DFT results

formula & symmetry & functional & result & measured \\
\hline
Ba$_{2}$LaTaO$_{6}$ & C2/m, No. 12 & r2SCAN meta-GGA & density 7.08 g/cm³; energy above competing phases -31 meV/atom; cohesive energy 6.68 eV/atom & - \\
PdInSn2 & P4/mmm & r2SCAN+rVV10 & density 8.66 g/cm³; energy above competing phases 340 meV/atom; cohesive energy 3.50 eV/atom; states at Fermi level 0.39 per eV per atom & - \\
MgNi$_{2}$Ge$_{2}$ & I4/mmm, No. 139 & r2SCAN meta-GGA & density 6.32 g/cm³; energy above competing phases 105 meV/atom; cohesive energy 3.97 eV/atom; states at Fermi level 0.52 per eV per atom & - \\
BaZnO$_{2}$ & P3$_{1}$21, No. 152 & r2SCAN meta-GGA & density 5.79 g/cm³; energy above competing phases -11 meV/atom; cohesive energy 4.54 eV/atom & - \\
Sb$_{3}$TeSe$_{2}$ & P-3m1, No. 164 & r2SCAN+D4 & density 6.06 g/cm³; energy above competing phases 13 meV/atom; states at Fermi level 0.02 per eV per atom & - \\
KRh$_{2}$P$_{2}$ & I4/mmm, No. 139 & r2SCAN meta-GGA & density 5.09 g/cm³; energy above competing phases -99 meV/atom; cohesive energy 4.55 eV/atom; states at Fermi level 0.27 per eV per atom & - \\
tetragonal Ru$_{2}$Ge$_{3}$ & - & r2SCAN meta-GGA & density 9.14 g/cm³; energy above competing phases 6 meV/atom; cohesive energy 5.17 eV/atom & Ru2Ge3 (orthorhombic, Pbcn): density 9.23 g/cm³ \\
half-Heusler MgPtSb & - & r2SCAN meta-GGA & density 9.10 g/cm³; energy above competing phases -100 meV/atom; cohesive energy 4.09 eV/atom; states at Fermi level 0.40 per eV per atom & - \\